Calculated properties

crystal, space group, functional, result
Pb5O4, C2/m, r²SCAN+rVV10, volume 21 Å³ per atom
La2Mn4GeSiC2, Amm2, DFT (r2SCAN), shear modulus G 66 GPa; E-modulus 159 GPa